[WC] Au2LaSi2 (I4/mmm): density of states within about 0.4 eV of the Fermi level = 0.282 states/eV per atom
[DFT (r2SCAN)] Al4Sr (I4/mmm), neutral V(Al) center (5-fold site), 25-atom simulation cell: density of states within about 0.4 eV of the Fermi level = 0.292 states/eV per atom
[DFT (r2SCAN)] Ag3In (C2/m): density of states within about 0.4 eV of the Fermi level = 0.268 states/eV per atom
[DFT (r2SCAN)] NbWAlC (P-6m2), neutral W vacancy, 32-atom cell: density of states within about 0.4 eV of the Fermi level = 0.349 states/eV per atom
[WC] Ni2B (I4/mcm): density of states within about 0.4 eV of the Fermi level = 0.651 states/eV per atom
[DFT (PBEsol)] S4SnW (Imma): density of states within about 0.4 eV of the Fermi level = 0.384 states/eV per atom
[DFT (r2SCAN)] C4TaZr3 (R-3m): density of states within about 0.4 eV of the Fermi level = 0.205 states/eV per atom
[vdW-DF-C09] AlB2-type scandium diboride (P6/mmm): density of states within about 0.4 eV of the Fermi level = 0.299 states/eV per atom
[revTPSS] Cu3P4Zn3 (P-43m), S(P) center, 25% S substitution: density of states within about 0.4 eV of the Fermi level = 0.363 states/eV per atom
[BLYP] ZrTi3N4 (Pm-3m): density of states within about 0.4 eV of the Fermi level = 0.443 states/eV per atom
[WC] Na5C3N6 (Im-3m), H substituting for C, 1 in 6 (remark: doubtful): density of states within about 0.4 eV of the Fermi level = 0.574 states/eV per atom
[DFT-LDA] Hf2N6TiZr3 (P3m1), O(N) center (site 6 of 6), 16.7% O substitution: density of states within about 0.4 eV of the Fermi level = 0.351 states/eV per atom